Simulation summary

* γ-indium monoselenide (R3m): DFT-r2SCAN calculated direct gap Eg^dir 0.92 eV; vs experiment: smallest direct gap = 1.35 eV (rhombohedral)
* Sc2Be24C9N6 (P-31m): DFT-r2SCAN volume 7.3 Å3/atom
* half-Heusler ScPtSn (111) surface: RPBE C adsorption energy (RPBE) 3.35 eV, RPBE adsorption energy of CH3 0.48 eV, RPBE adsorption energy difference ΔE_C − ΔE_CH3 2.87 eV
* cubic CuPS (P213): DFT-r2SCAN volume 15.8 Å3/atom
* tetragonal strontium metatantalate (P4/mmm): DFT-r2SCAN bulk modulus 217 GPa
* CsLa4Zn2GeAsO5 (P2/m): DFT-r2SCAN volume 20.5 Å3/atom
* orthorhombic Hf8Zr7SbO32 (Cmm2): DFT-r2SCAN net magnetic moment μ 0.00 μ_B/atom
* tetragonal Mg7Cu8CdP8 (P-4m2): DFT-r2SCAN bulk modulus 87 GPa